DFT results

CaMg2AgSi (space group I4mm); SevenNet-0 (machine-learned potential); elastic constant C44 16.39 GPa; Poisson's ratio (Hill average) 0.336; longitudinal speed of sound in a polycrystal 4.462 km/s; transverse speed of sound in a polycrystal 2.217 km/s; elastic Debye temperature 261.8 K
AlB2N2P (space group P3m1); PET-MAD-S 1.6 (machine-learned potential); elastic constant C44 141.6 GPa; Poisson's ratio (Hill average) 0.230; Vickers hardness (empirical estimate) 21.13 GPa; longitudinal speed of sound in a polycrystal 11.20 km/s; transverse speed of sound in a polycrystal 6.630 km/s; elastic Debye temperature 1038 K
ScPdGa (space group P-62m); PET-OMat-S (machine-learned potential); elastic constant C44 54.87 GPa; Poisson's ratio (Hill average) 0.318; longitudinal speed of sound in a polycrystal 4.814 km/s; transverse speed of sound in a polycrystal 2.488 km/s; elastic Debye temperature 318.9 K
In5C3N (space group P6_3mc); PET-MAD-S 1.6+D3(BJ) (machine-learned potential); elastic constant C44 52.82 GPa; Poisson's ratio (Hill average) 0.282; longitudinal speed of sound in a polycrystal 5.155 km/s; transverse speed of sound in a polycrystal 2.842 km/s; elastic Debye temperature 370.4 K
HfPtSi (space group P-62m); SevenNet-l3i5 (machine-learned potential); elastic constant C44 65.18 GPa; Poisson's ratio (Hill average) 0.359; longitudinal speed of sound in a polycrystal 4.437 km/s; transverse speed of sound in a polycrystal 2.082 km/s; elastic Debye temperature 275.1 K
V3GeN2 (space group P6_3/mmc); MACE-MPA-0 (machine-learned potential); elastic constant C44 68.65 GPa; Poisson's ratio (Hill average) 0.328; longitudinal speed of sound in a polycrystal 5.485 km/s; transverse speed of sound in a polycrystal 2.777 km/s; elastic Debye temperature 425.7 K
CoAg3Al3 (space group R3m); EAM (force field); elastic constant C44 31.40 GPa; Poisson's ratio (Hill average) 0.351; longitudinal speed of sound in a polycrystal 4.806 km/s; transverse speed of sound in a polycrystal 2.304 km/s; elastic Debye temperature 306.4 K
Y3CoAg2 (space group P4/mmm); MACE-MPA-0 (machine-learned potential); elastic constant C44 30.13 GPa; Poisson's ratio (Hill average) 0.305; longitudinal speed of sound in a polycrystal 4.072 km/s; transverse speed of sound in a polycrystal 2.157 km/s; elastic Debye temperature 253.9 K
FeCo4AgGa2 (space group P4/mmm); MACE-MPA-0 (machine-learned potential); elastic constant C44 106.7 GPa; Poisson's ratio (Hill average) 0.355; longitudinal speed of sound in a polycrystal 5.162 km/s; transverse speed of sound in a polycrystal 2.449 km/s; elastic Debye temperature 352.8 K
CrFe3S6 (space group R-3); MACE-MPA-0 (machine-learned potential); elastic constant C44 32.21 GPa; Poisson's ratio (Hill average) 0.206; longitudinal speed of sound in a polycrystal 4.433 km/s; transverse speed of sound in a polycrystal 2.696 km/s; elastic Debye temperature 356.2 K
MgSn5O6 (space group P4mm); MACE-MPA-0+D3(BJ) (machine-learned potential); elastic constant C44 10.87 GPa; Poisson's ratio (Hill average) 0.332
PbCdSnS3 (space group P3m1); PET-OMAD-S (machine-learned potential); elastic constant C44 33.59 GPa; Poisson's ratio (Hill average) 0.318; longitudinal speed of sound in a polycrystal 3.880 km/s; transverse speed of sound in a polycrystal 2.003 km/s; elastic Debye temperature 235.2 K
Hg2SnSiAs4 (space group I-42m); PET-OMat-S (machine-learned potential); elastic constant C44 31.49 GPa; Poisson's ratio (Hill average) 0.326; longitudinal speed of sound in a polycrystal 3.548 km/s; transverse speed of sound in a polycrystal 1.801 km/s; elastic Debye temperature 199.1 K
MgTa4InC2 (space group P-6m2); PET-OMat-S (machine-learned potential); elastic constant C44 79.02 GPa; Poisson's ratio (Hill average) 0.240; longitudinal speed of sound in a polycrystal 4.713 km/s; transverse speed of sound in a polycrystal 2.756 km/s; elastic Debye temperature 361.7 K
Mg3CrO6 (space group R3); MACE-MPA-0 (machine-learned potential); elastic constant C44 40.16 GPa; Poisson's ratio (Hill average) 0.330; longitudinal speed of sound in a polycrystal 7.221 km/s; transverse speed of sound in a polycrystal 3.637 km/s; elastic Debye temperature 556.6 K
ZnAt2 (space group I-42d); PET-MAD-S 1.6 (machine-learned potential) (remark: doubtful: it relaxed to a cell whose proportions differ from the given one's by over 8%); elastic constant C44 10.88 GPa; Poisson's ratio (Hill average) 0.276; longitudinal speed of sound in a polycrystal 1.790 km/s; transverse speed of sound in a polycrystal 0.996 km/s; elastic Debye temperature 96.93 K
Ti4VGa3 (space group I4/mmm); PBEsol; elastic constant C44 98.99 GPa; Poisson's ratio (Hill average) 0.329; longitudinal speed of sound in a polycrystal 5.780 km/s; transverse speed of sound in a polycrystal 2.918 km/s; elastic Debye temperature 395.0 K
MnCo3Pd2Ni2 (space group P-4m2); PBEsol; elastic constant C44 129.9 GPa; Poisson's ratio (Hill average) 0.305; longitudinal speed of sound in a polycrystal 5.780 km/s; transverse speed of sound in a polycrystal 3.062 km/s; elastic Debye temperature 446.4 K
CsZnCoH6 (space group P312); SevenNet-0+D3(BJ) (machine-learned potential); elastic constant C44 8.66 GPa; Poisson's ratio (Hill average) 0.295; longitudinal speed of sound in a polycrystal 3.197 km/s; transverse speed of sound in a polycrystal 1.725 km/s; elastic Debye temperature 250.8 K
RhGa2 (space group Fm-3m), at the lattice parameters of RhSn2; r²SCAN; elastic constant C44 19.93 GPa; longitudinal speed of sound in a polycrystal 2.582 km/s; transverse speed of sound in a polycrystal 1.647 km/s; elastic Debye temperature 194.3 K
LiZrIrSi (space group F-43m); HSE06; elastic constant C44 108.0 GPa; Poisson's ratio (Hill average) 0.289; longitudinal speed of sound in a polycrystal 5.677 km/s; transverse speed of sound in a polycrystal 3.094 km/s; elastic Debye temperature 420.2 K
Pt5AgSe (space group P4/mmm); SevenNet-0 (machine-learned potential); elastic constant C44 23.55 GPa; Poisson's ratio (Hill average) 0.417; longitudinal speed of sound in a polycrystal 3.694 km/s; transverse speed of sound in a polycrystal 1.395 km/s; elastic Debye temperature 184.0 K
NbWCo9Cu (space group R3m); SevenNet-0 (machine-learned potential); elastic constant C44 49.72 GPa; Poisson's ratio (Hill average) 0.379; longitudinal speed of sound in a polycrystal 5.201 km/s; transverse speed of sound in a polycrystal 2.300 km/s; elastic Debye temperature 338.7 K
Cs2MnBr4 (space group I4/mmm); MACE-MPA-0 (machine-learned potential) (remark: not the ground state); elastic constant C44 3.60 GPa; Poisson's ratio (Hill average) 0.195; longitudinal speed of sound in a polycrystal 1.919 km/s; transverse speed of sound in a polycrystal 1.182 km/s; elastic Debye temperature 113.9 K
YMnC (space group P4_2/mmc); PET-OMat-S (machine-learned potential) (remark: not the ground state); elastic constant C44 48.75 GPa; Poisson's ratio (Hill average) 0.280; longitudinal speed of sound in a polycrystal 5.668 km/s; transverse speed of sound in a polycrystal 3.133 km/s; elastic Debye temperature 411.0 K
L12 ScIr3 (space group Pm-3m), at 2 GPa; HISS+SOC; elastic constant C44 205.6 GPa; Poisson's ratio (Hill average) 0.281; longitudinal speed of sound in a polycrystal 5.276 km/s; transverse speed of sound in a polycrystal 2.914 km/s; elastic Debye temperature 394.7 K
TiMoCo3Ga3 (space group P-4m2); PET-OMat-S (machine-learned potential); elastic constant C44 46.13 GPa; Poisson's ratio (Hill average) 0.414
CaCdMo2O8 (space group I-4); SevenNet-l3i5 (machine-learned potential); elastic constant C44 16.68 GPa; Poisson's ratio (Hill average) 0.371; longitudinal speed of sound in a polycrystal 4.743 km/s; transverse speed of sound in a polycrystal 2.146 km/s; elastic Debye temperature 303.7 K
MnAl2 (space group P4/mmm); PET-OMat-S (machine-learned potential); elastic constant C44 65.21 GPa; Poisson's ratio (Hill average) 0.210; longitudinal speed of sound in a polycrystal 7.043 km/s; transverse speed of sound in a polycrystal 4.265 km/s; elastic Debye temperature 556.9 K
Cu7Ru (space group Fm-3m); PET-OMat-S (machine-learned potential); elastic constant C44 80.17 GPa; highest zone-centre vibration of the computed cell 263.1 cm⁻¹; Poisson's ratio (Hill average) 0.358; longitudinal speed of sound in a polycrystal 4.863 km/s; transverse speed of sound in a polycrystal 2.287 km/s; elastic Debye temperature 332.7 K
Cu2Ag (space group I4/mmm), at the lattice parameters of Pd2Ag; PET-OMat-S (machine-learned potential); elastic constant C44 19.57 GPa; Poisson's ratio (Hill average) 0.324; longitudinal speed of sound in a polycrystal 2.960 km/s; transverse speed of sound in a polycrystal 1.510 km/s; elastic Debye temperature 199.6 K
Zn2Fe3Ge (space group R-3m); PET-OMat-S (machine-learned potential); elastic constant C44 53.76 GPa; Poisson's ratio (Hill average) 0.318; longitudinal speed of sound in a polycrystal 5.104 km/s; transverse speed of sound in a polycrystal 2.638 km/s; elastic Debye temperature 369.0 K